Simulation summary

tetragonal AlTlPo2 [#140], (101) slab, t_film = 10.7 Å by HSE12 -> theoretical bandgap energy 1.38 eV
rhombohedral Co-Pd-Ni compound CoPdNi2 [#160], (11-20) slab, t_film = 5.1 Å by PBEsol -> theoretical bandgap energy 0.00 eV
monoclinic NbTiCN [#12], (110) slab, t_film = 7.8 Å by r2SCAN -> theoretical bandgap energy 0.00 eV
rhombohedral CsReCl6 (cesium rhenium chloride) [#148], (11-20) slab, t_film = 14.0 Å by HSE06 (remark: doubtful) -> theoretical bandgap energy 1.01 eV
ScSbTe [Pnma], (010) surface, 6.1 Å film by r2SCAN -> theoretical bandgap energy 0.00 eV
CuRu5Pt2Zn2 [C2] by HSE06 -> theoretical bandgap energy 0.00 eV
orthorhombic Au-In-Sn compound Au3In5Sn [#44] by HSE06 -> theoretical bandgap energy 0.00 eV
cubic Ti-Ta-Nb-Ir compound TiTaNbIr [#216] by HSE06 -> theoretical bandgap energy 0.00 eV
B8 magnesium telluride by HSE06 -> theoretical bandgap energy 1.50 eV [observed: MgTe (phase not stated): band gap = 3.49 eV]
tetragonal HfRuNiSi2 (hafnium ruthenium nickel silicide) [#119], (100) slab, t_film = 3.8 Å by HSE06 -> theoretical bandgap energy 0.00 eV
rhombohedral Mg-Pd-Au compound Mg4PdAu2 [#166], (0001) slab, t_film = 21.9 Å by PBEsol -> theoretical bandgap energy 0.00 eV
ZrW2 [P63/mmc] by HISS -> theoretical bandgap energy 0.00 eV [observed: ZrW2 (Fd-3m): band gap = 0 eV (a metal, no gap)]
NbIr3 [R-3m] by HSE06 -> theoretical bandgap energy 0.00 eV
monoclinic Pt-In compound PtIn5 [#11] by HISS -> theoretical bandgap energy 0.00 eV
tetragonal CaPdMnGe2 (calcium palladium manganese germanide) [#119], (100) slab, t_film = 6.2 Å by r2SCAN -> theoretical bandgap energy 0.00 eV
tetragonal Sr-Sc-Ni compound SrSc4Ni5 [#123], (110) slab, t_film = 6.8 Å by HSE12 -> theoretical bandgap energy 0.00 eV
orthorhombic TaVGe (tantalum vanadium germanide) [#62], (010) slab, t_film = 3.4 Å by HSE06 -> theoretical bandgap energy 0.00 eV
RhPt8Pd2 [C2/m] by HSE06 -> theoretical bandgap energy 0.00 eV
tetragonal W-Pd-Cu compound WPd5Cu4 [#123], (110) slab, t_film = 5.9 Å by HISS -> theoretical bandgap energy 0.00 eV
tetragonal Sr-Y-Zn compound Sr3YZn4 [#123], (110) slab, t_film = 7.9 Å by PBEsol -> theoretical bandgap energy 0.00 eV
hexagonal Au-Cu compound Au5Cu [#189] by WC -> theoretical bandgap energy 0.00 eV
monoclinic La6GeTe5 [#12], (010) slab, t_film = 6.7 Å by HSE06 -> theoretical bandgap energy 0.00 eV
TiVCrMn [P4mm], (110) surface, 4.1 Å film by vdW-DF2 -> theoretical bandgap energy 0.00 eV
hexagonal TiNiSi (titanium nickel silicide) [#189], (10-10) slab, t_film = 5.2 Å by BEEF-vdW -> theoretical bandgap energy 0.00 eV